compound  system  functional  remark  gallium-71 quadrupolar coupling C_Q [MHz]
amorphous In-Ga-O with In:Ga = 2:1  Ga atom (bonded to 5 O; 3.88 Å from the defect) at an O vacancy (charge +2; the missing O was bonded to 4 In; nearest metals In at 2.2 Å, In at 2.4 Å, In at 2.6 Å, In at 2.7 Å and In at 3.5 Å)  LAK on r2SCAN geometries  such values missed their lab check; a learned potential made the glass  6.3